Task: estimate the r2SCAN meta-GGA result for hexagonal MgAg$_{6}$Ga$_{4}$ (P-6m2).
Answer: electric field gradient V$_{zz}$ at Mg -0.19 ×10²¹ V/m², η of the EFG at Mg 0.00, magnitude of e²qQ/h at the Mg site 0.930 MHz and highest zero-field quadrupole resonance frequency of the Mg nuclei 0.279 MHz

Q: What does r2SCAN meta-GGA give for monoclinic Ti$_{3}$NiPd$_{3}$As$_{4}$ (Pm)?
A: The electric field gradient V$_{zz}$ at Ni is 3.29 ×10²¹ V/m², the η of the EFG at Ni is 0.10, the magnitude of e²qQ/h at the Ni site is 12.9 MHz and the highest zero-field quadrupole resonance frequency of the Ni nuclei is 6.45 MHz.